First-principles data

* Au2Si (Cmcm): TM (remark: doubtful: it relaxed to a cell whose proportions differ from the given one's by over 8%) density of states within about 0.2 eV of the Fermi energy 0.261 states/eV per atom, relative total energy (Fm$\bar{3}$m phase taken as zero) 45.76 meV per atom
* Zr2Si (I4/mcm), +1.6% biaxial strain in the (001) plane: r²SCAN density of states within about 0.2 eV of the Fermi energy 0.433 states/eV per atom, E$_{strain}$ 8.286 meV per atom, average in-plane stress (σ$_{xx}$ + σ$_{yy}$)/2 (tensile > 0) 4.205 GPa
* GaZnBa (P6$_{3}$/mmc): r²SCAN density of states within about 0.2 eV of the Fermi energy 0.789 states/eV per atom, intraband plasma frequency ω$_{p}$ (isotropic average) 4.507 eV, in-plane Drude plasma frequency 5.334 eV, Drude plasma energy ħω_p along the c axis 2.006 eV, mean ρ$_{0}$ × λ over crystal directions 14.70 10⁻¹⁶ Ω m², basal-plane resistivity scaling figure of merit (ρ$_{0λ}$) 11.04 10⁻¹⁶ Ω m²
* La$_{2}$AsS (P4/mmm): HSE06 density of states within about 0.2 eV of the Fermi energy 0.296 states/eV per atom, avg. Fermi velocity v$_{F}$ 8.250 10⁵ m/s, isotropic shear modulus μ (Hill approximation) 46.55 GPa, Young's modulus (Voigt–Reuss–Hill average) 116.4 GPa, single-crystal elastic constant C11 135.1 GPa, single-crystal elastic constant C12 72.11 GPa
* MoGeSi (P4/mmm): r²SCAN density of states within about 0.2 eV of the Fermi energy 0.102 states/eV per atom, intraband plasma frequency ω$_{p}$ (isotropic average) 2.159 eV, in-plane Drude plasma frequency 1.988 eV, Drude plasma energy ħω_p along the c axis 2.466 eV, mean ρ$_{0}$ × λ over crystal directions 61.56 10⁻¹⁶ Ω m², basal-plane resistivity scaling figure of merit (ρ$_{0λ}$) 67.81 10⁻¹⁶ Ω m²
* Au$_{4}$Ti$_{3}$Zr (P4mm): HISS density of states within about 0.2 eV of the Fermi energy 0.399 states/eV per atom
* CuAuAl$_{4}$ (I422), cell parameters taken from Mg$_{4}$AuCu: HSE06 (remark: doubtful) density of states within about 0.2 eV of the Fermi energy 0.281 states/eV per atom
* CaN$_{2}$ (I4/mmm): r2SCAN+rVV10 density of states within about 0.2 eV of the Fermi energy 0.430 states/eV per atom, avg. Fermi velocity v$_{F}$ 5.631 10⁵ m/s
* full-Heusler Co$_{2}$FeGe: MS-PBEl density of states within about 0.2 eV of the Fermi energy 0.287 states/eV per atom, avg. Fermi velocity v$_{F}$ 5.666 10⁵ m/s, spin polarisation in the vicinity of the Fermi level 11.13 %, largest atomic spin magnetic moment 3.048 μB
* MoTl$_{2}$Cl$_{6}$ (Fm$\bar{3}$m): LDA density of states within about 0.2 eV of the Fermi energy 0.611 states/eV per atom, spin polarisation in the vicinity of the Fermi level 99.97 %, largest atomic spin magnetic moment 1.511 μB
* SnCuScMg (F$\bar{4}$3m): r2SCAN+rVV10 (remark: doubtful) density of states within about 0.2 eV of the Fermi energy 0.364 states/eV per atom, avg. Fermi velocity v$_{F}$ 4.888 10⁵ m/s
* Lu$_{3}$MgN (Pm$\bar{3}$m): r²SCAN density of states within about 0.2 eV of the Fermi energy 0.895 states/eV per atom, isotropic shear modulus μ (Hill approximation) 55.13 GPa, Young's modulus (Voigt–Reuss–Hill average) 136.7 GPa, single-crystal elastic constant C11 139.2 GPa, single-crystal elastic constant C12 61.49 GPa, single-crystal elastic constant C44 69.67 GPa
* MoTa (C2/m): WC density of states within about 0.2 eV of the Fermi energy 0.652 states/eV per atom
* Mn2GaSi (P4/mmm): optPBE-vdW density of states within about 0.2 eV of the Fermi energy 0.637 states/eV per atom, avg. Fermi velocity v$_{F}$ 3.646 10⁵ m/s, spin polarisation in the vicinity of the Fermi level -41.04 %, largest atomic spin magnetic moment 2.130 μB
* RuNb$_{2}$ (P$\bar{3}$m1), cell parameters taken from Hf$_{2}$Ru: PBEsol density of states within about 0.2 eV of the Fermi energy 0.528 states/eV per atom
* CaF2-type CoSi$_{2}$, +1% isotropic strain within the (001) plane: HSE06 density of states within about 0.2 eV of the Fermi energy 0.260 states/eV per atom, avg. Fermi velocity v$_{F}$ 9.730 10⁵ m/s, E$_{strain}$ 1.650 meV per atom, average in-plane stress (σ$_{xx}$ + σ$_{yy}$)/2 (tensile > 0) 2.272 GPa
* rutile RuO$_{2}$, +3% (110) biaxial strain, out-of-plane dimension fixed: HSE06 density of states within about 0.2 eV of the Fermi energy 0.176 states/eV per atom, E$_{strain}$ 41.81 meV per atom, average in-plane stress (σ$_{xx}$ + σ$_{yy}$)/2 (tensile > 0) 20.27 GPa
* Ta$_{2}$Ge (I4/mmm): r2SCAN+SOC density of states within about 0.2 eV of the Fermi energy 0.402 states/eV per atom, avg. Fermi velocity v$_{F}$ 5.634 10⁵ m/s
* IrPd3In4 (P4/mmm): WC density of states within about 0.2 eV of the Fermi energy 0.328 states/eV per atom
* VHfS$_{2}$Te$_{2}$ (P$\bar{6}$m2): r2SCAN+rVV10 density of states within about 0.2 eV of the Fermi energy 0.339 states/eV per atom, spin polarisation in the vicinity of the Fermi level -5.37 %, largest atomic spin magnetic moment 1.293 μB
* Ga$_{3}$PtMg$_{3}$Ge$_{2}$ (P$\bar{6}$2m): optB88-vdW density of states within about 0.2 eV of the Fermi energy 0.210 states/eV per atom
* AlGaAsN (P3m1): SCAN density of states within about 0.2 eV of the Fermi energy 0.066 states/eV per atom
* Zn$_{2}$Ni$_{2}$NbTi (P$\bar{3}$m1), P = 5 GPa: LDA density of states within about 0.2 eV of the Fermi energy 0.422 states/eV per atom
* LiSnAs (P63mc): WC density of states within about 0.2 eV of the Fermi energy 0.248 states/eV per atom